First-principles data

- parageorgbokiite (Cu₅O₂(SeO₃)₂Cl₂): r²SCAN shifted to the HSE06 gap refractive index for 589 nm light polarised parallel to the b-axis 2.09, refractive index at 589 nm in a direction 26° from the a axis 2.10, refractive index at 589 nm at 17° to the c axis 2.20
- ZrPd6Cu5 (space group Cmmm): r²SCAN average interband contribution to Im(ε) in the 800–2500 nm range 33
- Y₂Ge (space group Cmcm, #63): r²SCAN unscreened Drude plasma energy 1.68 eV, smallest principal Drude plasma energy ħω_p 1.45 eV, lowest volume plasmon energy E_p 14.27 eV, percentage of solar radiation absorbed by an opaque slab 50 %, T_vis of a 10 nm film 23 %, hyperbolic bandwidth 0.00 eV
- manganese(II) perrhenate (space group C2/m, #12): r²SCAN+U+rVV10 mean atoms-in-molecules (AIM) basin volume for Mn 9.7 Å^3, mean atoms-in-molecules (AIM) basin volume for Re 11.2 Å^3, mean atoms-in-molecules (AIM) basin volume for O 15.9 Å^3
- Mg₂ScWO₆ (space group P1, #1): r²SCAN+U K_0 174 GPa
- Zr2Ru5GeSi2 (space group P4/mbm): r²SCAN partial DOS of Zr 4d states at E_F per eV and Zr atom 0.46, partial DOS of Ru 4d states at E_F per eV and Ru atom 0.26, partial DOS of Ge 4s states at E_F per eV and Ge atom 0.006, partial DOS of Ge 4p states at E_F per eV and Ge atom 0.043, partial DOS of Si 3p states at E_F per eV and Si atom 0.077
- Sc2Ga3Al (space group P63/mmc): r²SCAN average interband contribution to Im(ε) in the 800–2500 nm range 32
- TaCo₂B₂ (space group P2₁/m, #11): r²SCAN formation energy -0.43 eV atom⁻¹
- barium hexafluorogermanate (space group R3̄m, #166): r²SCAN in-plane (ab) electron effective mass 0.60 m_e, electron effective mass along c 0.65 m_e
- TiPdCuAu (space group I4̄m2, #119): r²SCAN EFG tensor eigenvalue V_zz for Ti 3.48 ×10²¹ V/m², titanium electric field gradient (EFG) asymmetry parameter 0.00, absolute value of the nuclear quadrupole coupling constant of titanium 20.8 MHz, highest nuclear quadrupole resonance frequency of titanium 4.45 MHz, EFG tensor eigenvalue V_zz for Pd -5.42 ×10²¹ V/m², palladium electric field gradient (EFG) asymmetry parameter 0.00
- Ir₃PtGe₄ (space group Pm, #6): r²SCAN intensity reflection coefficient at 450 nm 47 %, intensity reflection coefficient at 550 nm 46 %, intensity reflection coefficient at 633 nm 47 %, intensity reflection coefficient at 650 nm 47 %
- Y₃Ir₃Ga (space group Cmcm, #63): r²SCAN unscreened Drude plasma energy 2.84 eV, smallest principal Drude plasma energy ħω_p 1.93 eV, lowest volume plasmon energy E_p 12.63 eV, plasmonic quality factor −ε_1/ε_2 at 633 nm 0.18, percentage of solar radiation absorbed by an opaque slab 43 %, T_vis of a 10 nm film 30 %
- YCu₃V₄O₁₂ (space group C2/m, #12): r²SCAN+U ⟨q_Bader⟩(Y) 2.24 e, ⟨q_Bader⟩(Cu) 1.15 e, ⟨q_Bader⟩(V) 2.18 e, ⟨q_Bader⟩(O) -1.20 e
- AuRhF5 (space group C2/c): r²SCAN shifted to the HSE06 gap n_∞ 2.04, high-frequency relative permittivity 4.15, index of refraction at 589 nm 2.52, zero-frequency electronic birefringence Δn(0) 0.335, optical birefringence at 589 nm 0.751, threshold energy for direct absorption of 1 per micrometer 2.19 eV
- Li₉CrN₅ (space group P1̄, #2): r²SCAN volume 9.0 Å3/atom
- HfRuRh₂B (space group P4/mmm, #123), 99Ru Mössbauer spectrum: r²SCAN Ru isomer shift relative to Ru metal -0.31 mm/s, ruthenium nuclear quadrupole coupling e²Qq -0.47 mm/s, EFG tensor eigenvalue V_zz for Ru -6.10 ×10²¹ V/m², ruthenium electric field gradient (EFG) asymmetry parameter 0.00
- EuZnAsF (space group P4/nmm, #129): r²SCAN+U mean atomic spin moment of europium including its induced spin density 6.99 μ_B
- PmPuBr₅ (space group P2₁/m, #11): r²SCAN+rVV10 conduction-band effective mass 2.20 m_e
- RbPaN2 (space group R-3m): r²SCAN number of electrons in occupied 4p states per Rb atom 5.9, occupied Rb 4p band centre relative to the VBM -11.68 eV, number of electrons in occupied 6d states per Pa atom 2.0, occupied Pa 6d band centre relative to the VBM -2.26 eV, number of electrons in occupied 5f states per Pa atom 1.6, occupied Pa 5f band centre relative to the VBM -1.05 eV
- Ca₃Cu₂Ge₄ (space group C2/m, #12): r²SCAN real part of the dielectric function at 633 nm 6.2, ε_2 at 633 nm 11
- filled skutterudite PrRu₄As₁₂, 99Ru Mössbauer spectrum: r²SCAN Ru isomer shift relative to Ru metal -0.38 mm/s, ruthenium nuclear quadrupole coupling e²Qq 0.52 mm/s, EFG tensor eigenvalue V_zz for Ru 6.71 ×10²¹ V/m², ruthenium electric field gradient (EFG) asymmetry parameter 0.00
- C₁₆H₁₄F₃N₅O (space group P2₁, #4): r²SCAN+rVV10 electron effective mass along b 28 m_e, effective mass of electrons along the crystallographic a axis 47 m_e
- potassium tetrafluoroindate (space group Pnma, #62): r²SCAN EFG tensor eigenvalue V_zz for In -11.6 ×10²¹ V/m², indium electric field gradient (EFG) asymmetry parameter 0.03, absolute value of the nuclear quadrupole coupling constant of indium 217 MHz, highest nuclear quadrupole resonance frequency of indium 36.2 MHz
- YPt₃Zn₂ (space group P6/mmm, #191): r²SCAN intensity reflection coefficient at 450 nm 65 %, intensity reflection coefficient at 550 nm 57 %, intensity reflection coefficient at 633 nm 55 %, intensity reflection coefficient at 650 nm 56 %